Calculated properties

formula; symmetry; case; method; remark; result
tetragonal ZrTaCN; P4/mmm; -; DFT (r2SCAN); -; volume 12 Å³/atom
Mg2HfTi2CN4; Immm; -; DFT (r2SCAN); -; magnetic moment 0.0 μB/atom
trigonal HgMo₂Te₄; P3̄m1; -; HSEsol; -; formation energy -0.3 eV/atom
Na2Ir3O9; Cmcm; (010) surface, slab: large; RPBE; relaxed again to a b axis 6% longer than its try's; "adsorption energy of O by RPBE 2.96 eV; adsorption energy of OOH by RPBE 3.80 eV; adsorption energy of O less that of OOH by RPBE -0.84 eV"
orthorhombic Zr₈ZnAl₅(100) surface; Cmmm; -; DFT (r2SCAN); -; work function 4.3 eV
trigonal Hf₄Zr₂Sn₃N₄; P3m1; -; DFT (r2SCAN); -; bulk modulus 158 GPa
tetragonal Zr₂BeGe₂SiSe; P4/nmm; -; DFT (r2SCAN); -; "shear modulus 82 GPa; Young's modulus 200 GPa"
RaNbO3; Amm2; (001) surface; r2SCAN+rVV10; -; surface energy 0.5 J/m2